Simulation summary

At the r²SCAN level, the cadmium tantalum oxide Cd2Ta2O7 in C2/m shows an onset of strong absorption (10 per μm) of 4.533 eV, a reflectance at 589 nm of 11.11 %, a refractive index at 589 nm of 2.000, an extinction coefficient at 589 nm of 0.000, a refractive index at 193 nm of 2.240 and an extinction coefficient at 193 nm of 0.720. According to rev-vdW-DF2, a (110) surface slab of intermetallic MgY2Ag (about 10 Å thick) has a theoretical band gap of 0.00 eV. According to OFR2, intermetallic MnPt5 in C2/m (remark: not the ground state) has a net moment of 0.72 μB/atom. According to vdW-DF3-opt1, the cadmium antimonide CdSb2 in P-3m1 has a density of states within about 0.2 eV of the Fermi level of 0.427 states/eV per atom. At the r2SCAN+SOC level, the (100) face of technetium phosphide Tc2P3 in C2/m (10.2 Å film) shows a density of states within about 0.2 eV of the Fermi level of 0.502 states/eV per atom. At the SevenNet-0 (machine-learned potential) level, the scandium sulfide Sc5S2 in C2/c shows a bulk modulus of 81 GPa. According to GGA-PBEsol, ZnRu7Si8 in Fd-3m (far pair) has a density of states within about 0.4 eV of the Fermi level of 0.252 states/eV per atom and an interaction energy of the pair (negative for attraction) of -0.101 eV. At the r²SCAN level, intermetallic Mg2Sc2Ti in Fmmm shows a volume of 22.1 Å³/atom. At the TM level, the (11-20) face of yttrium gallium nitride YGaN2 in P3m1 (7.0 Å film) shows an ionization energy of 3.71 eV. According to optB88-vdW, the (11-20) face of niobium vanadium tungsten carbide Nb2VWC3 in R3m (6.1 Å film) has a density of states within about 0.2 eV of the Fermi level of 0.566 states/eV per atom. According to BEEF-vdW, an As-on-Se substitution (next to 2 Hg and 2 Zn) in ordered Cd0.2Hg0.4Zn0.4Se in F222 (1 in 15) has a theoretical gap between filled and empty levels of 0.000 eV. According to GGA-PBEsol, the iron cobalt germanide Fe3Co4Ge2 in P-3m1 has a density of states within about 0.4 eV of the Fermi level of 0.824 states/eV per atom, a spin polarisation near the Fermi level of -46.88 % and a largest spin moment on one atom of 2.783 μB.